Calculated properties

Task: estimate the r2SCAN result for ordered O-for-N substitution (1 per 8 N sites) in titanium(III) nitride (space group Fm3̄m) (neutral Ti8N7O cell of symmetry Fm-3m, in tension along [100], other stresses relaxed).
Answer: smallest titanium–oxygen separation at maximum stress between atoms that were neighbours at zero strain 2.13 Å, longest Ti-O distance at maximum stress among pairs that are neighbours in the undeformed lattice 2.67 Å, smallest titanium–nitrogen separation at maximum stress between atoms that were neighbours at zero strain 2.03 Å and longest Ti-N distance at maximum stress among pairs that are neighbours in the undeformed lattice 2.39 Å

Q: What does r2SCAN give for an O atom (bonded to 4 In at 2.11 to 2.39 Å) in amorphous In-Ga-Zn-O (In:Ga:Zn = 10:1:1) (defect-free, quenched sample 5) (remark: such values missed their lab check; a learned potential made the glass)?
A: The C_Q(¹⁷O) is 4.14 MHz and the EFG asymmetry parameter η is 0.34.

Q: What does r2SCAN give for the sulfur-sulfur pair (S_O–S_O) in monoclinic hafnium dioxide (charge +2, on the O site with 3 Hf at 2.04 to 2.14 Å, atom: Hf with 6 O at 2.01 to 2.86 Å and 2 S at 2.42 to 2.49 Å, 2.4 Å from the defect)?
A: The Hf Bader charge q (ground state) is 2.46 e and the defect-induced change in the Bader charge on hafnium is -0.19 e.

Q: What does PBEsol give for the band of the symmetric Ge-H stretch of GeH3 bonded to Ge (one mode per cell) at the reacting site after the step Ge2H6(g) → Ge2H5* + H* (at the two atoms of one dimer (bare Ge and bare Ge)) on otherwise H-terminated Si(001)-2×1 (2.4 nm² cell) (remark: not checked against measurements; the product may have lower forms)?
A: The infrared intensity per cell for polarization perpendicular to the surface is 4.8 km/mol.